With DFT (PBEsol), we obtain for gold copper antimonide (AuCuSb) [F-43m] a N(E) within ~0.2 eV of E_F of 0.329 states/eV per atom and an average v_F of 9.593 10⁵ m/s.
With PET-OMat-S (machine-learned potential), we obtain for scandium copper carbide (Sc2Cu2C) [R-3m] a heat of formation of -0.2 eV atom⁻¹.
With DFT (PBEsol), we obtain for SrPd2P4 [I4/mmm] a stiffness matrix element C33 of 153.6 GPa, a stiffness matrix element C44 of 27.80 GPa, a VRH Poisson's ratio of 0.348, a longitudinal acoustic velocity (polycrystalline average) of 5.363 km s⁻¹, a transverse wave speed c_T in a polycrystalline solid of 2.586 km s⁻¹ and a θ_D from the mean sound velocity of 324.6 K.
Calculations on CuAgCdSnSSe3 [P1] with r2SCAN meta-GGA yield a crystal density of 5.512 g/cm³, a mean distance to the closest neighbouring atom of 2.418 angstrom, an a-axis lattice constant of 5.901 angstrom, a b-axis lattice constant of 5.926 angstrom, a length of lattice vector c of 7.112 angstrom and a mean bond length at the Ag site for 4-fold coordination of 2.620 angstrom.